Simulation summary

Q: What does r2SCAN ΔSCF on r2SCAN+rVV10 geometries give for a Cl atom (in Cl3W; bonded to W, and to Ru of the surface; one of 2 alike) of reacted WCl5 (split into Cl3W (on Ru) and 2 × Cl (on Ru)) on adsorbate-free Ru(0001) (coverage 0.99 × 10¹⁴ cm⁻²) (remark: its lab check passed, but had no case like this; other products may be lower)?
A: The Cl 2p3/2 XPS peak position on a Fermi-referenced binding-energy scale calibrated with one measured line is 198.62 eV.

Task: estimate the RPBE ΔSCF on r2SCAN+rVV10 geometries result for a Cl atom (bonded to Ti, and to Ni of the surface) of intact adsorbed TiCl4 on clean NiSi(010) surface (indexed in Pnma with b as the shortest axis) (coverage 0.89 × 10¹⁴ cm⁻²) (remark: its lab check passed, but had no case like this; the thin slab distorts; the surface is metastable, as it has a lower form; may be in another magnetic state; at best metastable, as a reacted form is lower).
Answer: Cl 2p3/2 XPS peak position on a Fermi-referenced binding-energy scale calibrated with one measured line 198.53 eV

Q: What does HSE06 ΔSCF on r2SCAN+rVV10 geometries give for a Cl atom (in Cl3Zr; bonded to Zr, and to Hf of the surface; Cl-Zr 2.61 Å, Cl-surface Hf 2.71 Å) of the adsorbed product of the step O-H* + ZrCl4 → O-ZrCl3* + HCl on hydroxylated monoclinic HfO2(-111), with 2.3 terminal OH and 2.3 bridging OH per nm² (coverage 0.76 per nm²) (remark: its lab check passed, but had no case like this; the product may have lower forms)?
A: The Cl 2p3/2 binding energy (referenced to the vacuum level of the adsorbate-free surface, calibrated to one measured line) is 203.53 eV.

Q: What does PBEsol ΔSCF on r2SCAN+rVV10 geometries give for a Cl atom (in Cl4MoO; bonded to Mo; accepting an H bond from O; one of 4 alike) of reacted MoOCl4 (inserted into a surface Si-O bond) on dehydrated amorphous SiO2 with strained, exposed Si sites and 1.4 free OH/nm² (coverage 0.69 × 10¹⁴ cm⁻²) (remark: its lab check passed, but had no case like this; one small patch, and a learned potential made the glass; the surface is metastable, as it has a lower form; other products may be lower)?
A: The Cl 2p3/2 binding energy (referenced to the vacuum level of the adsorbate-free surface, calibrated to one measured line) is 204.58 eV.